{"formula": "wz-GaN:Zn,Hf with 16.7% Zn and 16.7% Hf as percentages of all cation sites", "case": "(0001) film at -2% biaxial strain, one quasi-random Ga32Zn8Hf8N48 cell, single domain", "xc": "LDA", "remark": "the same calculation in r2SCAN+rVV10 missed its lab check", "piezoelectric constant d33,f of a clamped film (along its normal) [pm/V]": 3.09}
{"formula": "Pca2₁ Hf0.5Zr0.5O2 with 6.25% Al on cation sites, compensated by vacancies on 1.56% of O sites", "case": "(001) film at -2% biaxial strain, one quasi-random Hf15Zr15Al2O63 cell, single domain, axis 1 the long one and 3 along the polarization as counted from fluorite", "xc": "r²SCAN+rVV10", "remark": "not checked against measurements", "piezoelectric constant d33,f of a clamped film (along its normal) [pm/V]": -1.54}
{"formula": "wurtzite AlN alloyed with La at 16.7% of the cation sites", "case": "(0001) film at +2% biaxial strain, one quasi-random Al40La8N48 cell, single domain", "xc": "r²SCAN+rVV10", "remark": "this method missed its lab check", "piezoelectric constant d33,f of a clamped film (along its normal) [pm/V]": 5.36}
{"formula": "wz-AlN:Ca,Hf with 16.7% Ca and 16.7% Hf as percentages of all cation sites", "case": "(0001) film at +3% biaxial strain, one quasi-random Al32Ca8Hf8N48 cell, single domain", "xc": "r²SCAN+rVV10", "remark": "this method missed its lab check", "piezoelectric constant d33,f of a clamped film (along its normal) [pm/V]": 14.79}
{"formula": "Pca2₁ ZrO2 with 3.12% Sr on cation sites, compensated by vacancies on 1.56% of O sites", "case": "(001) film at 0% biaxial strain, one quasi-random Zr31SrO63 cell, single domain, axis 1 the long one and 3 along the polarization as counted from fluorite", "xc": "GGA-PBEsol", "remark": "not checked against measurements", "piezoelectric constant d33,f of a clamped film (along its normal) [pm/V]": -4.27}
{"formula": "wurtzite AlN with Mg on 16.7% of the cation sites and Ti on 16.7% of the cation sites", "case": "(0001) film at -2% biaxial strain, one quasi-random Al32Mg8Ti8N48 cell, single domain", "xc": "r²SCAN+rVV10", "remark": "this method missed its lab check", "piezoelectric constant d33,f of a clamped film (along its normal) [pm/V]": 4.19}
{"formula": "Pca2₁ ZrO2 with 6.25% Sc on cation sites, compensated by vacancies on 1.56% of O sites", "case": "(001) film at +1% biaxial strain, one quasi-random Zr30Sc2O63 cell, single domain, axis 1 the long one and 3 along the polarization as counted from fluorite", "xc": "r²SCAN+rVV10", "remark": "not checked against measurements", "piezoelectric constant d33,f of a clamped film (along its normal) [pm/V]": -4.81}
{"formula": "Pca2₁ ZrO2 with 6.25% Al on cation sites, compensated by vacancies on 1.56% of O sites", "case": "(001) film at -3% biaxial strain, one quasi-random Zr30Al2O63 cell, single domain, axis 1 the long one and 3 along the polarization as counted from fluorite", "xc": "LDA", "remark": "not checked against measurements; functionals disagree widely", "piezoelectric constant d33,f of a clamped film (along its normal) [pm/V]": -1.04}
{"formula": "ZrO2 (Pca2₁) doped with Ce at 6.25% of the cation sublattice", "case": "(001) film at 0% biaxial strain, one quasi-random Zr30Ce2O64 cell, single domain, axis 1 the long one and 3 along the polarization as counted from fluorite", "xc": "GGA-PBEsol", "remark": "not checked against measurements", "piezoelectric constant d33,f of a clamped film (along its normal) [pm/V]": -4.64}
{"formula": "wurtzite AlN with Zr on 6.25% of the cation sites and compensating vacancies on 2.08% of the cation sites", "case": "(0001) film at 0% biaxial strain, one quasi-random Al44Zr3N48 cell, single domain", "xc": "GGA-PBEsol", "remark": "the same calculation in r2SCAN+rVV10 missed its lab check", "piezoelectric constant d33,f of a clamped film (along its normal) [pm/V]": 7.58}
{"formula": "Pca2₁ HfO2 with 6.25% Y on cation sites, compensated by vacancies on 1.56% of O sites", "case": "(111) film at 0% biaxial strain, one quasi-random Hf30Y2O63 cell, single domain, axis 1 the long one and 3 along the polarization as counted from fluorite", "xc": "r²SCAN+rVV10", "remark": "not checked against measurements", "piezoelectric constant d33,f of a clamped film (along its normal) [pm/V]": -1.76}
{"formula": "Pca2₁ HfO2 with 6.25% Sc on cation sites, compensated by vacancies on 1.56% of O sites", "case": "(111) film at -3% biaxial strain, one quasi-random Hf30Sc2O63 cell, single domain, axis 1 the long one and 3 along the polarization as counted from fluorite", "xc": "GGA-PBEsol", "remark": "not checked against measurements", "piezoelectric constant d33,f of a clamped film (along its normal) [pm/V]": -2.94}
{"formula": "wurtzite GaN alloyed with B at 4.17% of the cation sites", "case": "(0001) film at -2% biaxial strain, one quasi-random Ga46B2N48 cell, single domain", "xc": "LDA", "remark": "the same calculation in r2SCAN+rVV10 missed its lab check", "piezoelectric constant d33,f of a clamped film (along its normal) [pm/V]": 1.21}
{"formula": "polar orthorhombic (Pca21) HfO2 with Gd on 6.25% of the cation sites and compensating vacancies on 1.56% of the O sites", "case": "(001) film at +1% biaxial strain, one quasi-random Hf30Gd2O63 cell, single domain, axis 1 the long one and 3 along the polarization as counted from fluorite", "xc": "LDA", "remark": "not checked against measurements", "piezoelectric constant d33,f of a clamped film (along its normal) [pm/V]": -4.67}
{"formula": "wurtzite AlN with Zn on 8.33% of the cation sites and Ti on 8.33% of the cation sites", "case": "(0001) film at +1% biaxial strain, one quasi-random Al40Zn4Ti4N48 cell, single domain", "xc": "r²SCAN", "remark": "the same calculation in r2SCAN+rVV10 missed its lab check", "piezoelectric constant d33,f of a clamped film (along its normal) [pm/V]": 6.30}
{"formula": "Hf0.5Zr0.5O2 (Pca2₁) doped with Ge at 9.38% of the cation sublattice", "case": "stress-free, one quasi-random Zr15Hf14Ge3O64 cell, single domain, axis 1 the long one and 3 along the polarization as counted from fluorite", "xc": "LDA", "remark": "not checked against measurements", "piezoelectric constant d33,f of a clamped film (along c) [pm/V]": -4.56}
{"formula": "w-ZnO", "case": "(0001) film at +3% biaxial strain, single domain", "xc": "LDA", "remark": "not checked against measurements; may be wrong, to judge by measurements", "piezoelectric constant d33,f of a clamped film (along its normal) [pm/V]": 10.22}
{"formula": "wurtzite GaN alloyed with B at 8.33% of the cation sites", "case": "(0001) film at +3% biaxial strain, one quasi-random Ga44B4N48 cell, single domain", "xc": "GGA-PBEsol", "remark": "the same calculation in r2SCAN+rVV10 missed its lab check", "piezoelectric constant d33,f of a clamped film (along its normal) [pm/V]": 3.12}
{"formula": "noncentrosymmetric orthorhombic Pca2₁ polymorph of HfO2", "case": "(011) film at -1% biaxial strain, single domain, axis 1 the long one and 3 along the polarization as counted from fluorite", "xc": "r²SCAN+rVV10", "remark": "not checked against measurements", "piezoelectric constant d33,f of a clamped film (along its normal) [pm/V]": -1.02}
{"formula": "Pca2₁ ZrO2 with 6.25% Er on cation sites, compensated by vacancies on 1.56% of O sites", "case": "(001) film at -2% biaxial strain, one quasi-random Zr30Er2O63 cell, single domain, axis 1 the long one and 3 along the polarization as counted from fluorite", "xc": "r²SCAN", "remark": "not checked against measurements; functionals disagree widely", "piezoelectric constant d33,f of a clamped film (along its normal) [pm/V]": -1.62}
{"formula": "wurtzite AlN alloyed with La at 33.3% of the cation sites", "case": "(0001) film at +2% biaxial strain, one quasi-random Al32La16N48 cell, single domain", "xc": "r²SCAN", "remark": "the same calculation in r2SCAN+rVV10 missed its lab check", "piezoelectric constant d33,f of a clamped film (along its normal) [pm/V]": 5.61}
{"formula": "noncentrosymmetric orthorhombic Pca2₁ polymorph of ZrO2", "case": "(001) film at +2% biaxial strain, single domain, axis 1 the long one and 3 along the polarization as counted from fluorite", "xc": "r²SCAN", "remark": "not checked against measurements", "piezoelectric constant d33,f of a clamped film (along its normal) [pm/V]": -6.19}
{"formula": "wurtzite AlN alloyed with B at 16.7% of the cation sites", "case": "(0001) film at -3% biaxial strain, one quasi-random Al40B8N48 cell, single domain", "xc": "LDA", "remark": "the same calculation in r2SCAN+rVV10 missed its lab check; linear only in small strains; functionals disagree widely", "piezoelectric constant d33,f of a clamped film (along its normal) [pm/V]": 0.56}
{"formula": "polar orthorhombic (Pca21) ZrO2 with Ba on 6.25% of the cation sites and W on 6.25% of the cation sites", "case": "stress-free, one quasi-random Zr28Ba2W2O64 cell, single domain, axis 1 the long one and 3 along the polarization as counted from fluorite", "xc": "GGA-PBEsol", "remark": "not checked against measurements; functionals disagree widely", "piezoelectric constant d33,f of a clamped film (along c) [pm/V]": -8.68}
{"formula": "silicon-doped wurtzite Al0.75Sc0.25N (6.25% of the cation sites) with 2.08% compensating cation vacancies", "case": "(0001) film at +1% biaxial strain, one quasi-random Al32Sc12Si3N48 cell, single domain", "xc": "LDA", "remark": "the same calculation in r2SCAN+rVV10 missed its lab check", "piezoelectric constant d33,f of a clamped film (along its normal) [pm/V]": 14.35}
{"formula": "polar orthorhombic (Pca21) Hf0.5Zr0.5O2", "case": "(011) film at 0% biaxial strain, one quasi-random Hf16Zr16O64 cell, single domain, axis 1 the long one and 3 along the polarization as counted from fluorite", "xc": "GGA-PBEsol", "remark": "not checked against measurements", "piezoelectric constant d33,f of a clamped film (along its normal) [pm/V]": -1.71}
{"formula": "wurtzite AlN with O on 6.25% of the anion sites and compensating vacancies on 2.08% of the cation sites", "case": "(0001) film at +2% biaxial strain, Al47N45O3 cell, single domain", "xc": "LDA", "remark": "the same calculation in r2SCAN+rVV10 missed its lab check", "piezoelectric constant d33,f of a clamped film (along its normal) [pm/V]": 7.10}
{"formula": "Pca2₁ Hf0.5Zr0.5O2 with 12.5% La on cation sites, compensated by vacancies on 3.12% of O sites", "case": "(111) film at +2% biaxial strain, one quasi-random Hf14Zr14La4O62 cell, single domain, axis 1 the long one and 3 along the polarization as counted from fluorite", "xc": "LDA", "remark": "not checked against measurements; the polar phase is strongly distorted", "piezoelectric constant d33,f of a clamped film (along its normal) [pm/V]": 1.10}
{"formula": "Pca2₁ ZrO2 with 3.12% Ba on cation sites, compensated by vacancies on 1.56% of O sites", "case": "(111) film at +1% biaxial strain, one quasi-random Zr31BaO63 cell, single domain, axis 1 the long one and 3 along the polarization as counted from fluorite", "xc": "GGA-PBEsol", "remark": "not checked against measurements", "piezoelectric constant d33,f of a clamped film (along its normal) [pm/V]": -2.12}
{"formula": "Pca2₁ HfO2 with 6.25% Sr on cation sites, compensated by vacancies on 3.12% of O sites", "case": "(111) film at -2% biaxial strain, one quasi-random Hf30Sr2O62 cell, single domain, axis 1 the long one and 3 along the polarization as counted from fluorite", "xc": "LDA", "remark": "not checked against measurements", "piezoelectric constant d33,f of a clamped film (along its normal) [pm/V]": -5.63}
{"formula": "wurtzite Al0.75Sc0.25N alloyed with Y at 8.33% of the cation sites", "case": "(0001) film at +3% biaxial strain, one quasi-random Al32Sc12Y4N48 cell, single domain", "xc": "r²SCAN", "remark": "the same calculation in r2SCAN+rVV10 missed its lab check", "piezoelectric constant d33,f of a clamped film (along its normal) [pm/V]": 18.32}
{"formula": "Pca2₁ Hf0.5Zr0.5O2 with 3.12% Sr on cation sites, compensated by vacancies on 1.56% of O sites", "case": "(111) film at +2% biaxial strain, one quasi-random Zr16Hf15SrO63 cell, single domain, axis 1 the long one and 3 along the polarization as counted from fluorite", "xc": "LDA", "remark": "not checked against measurements", "piezoelectric constant d33,f of a clamped film (along its normal) [pm/V]": -0.01}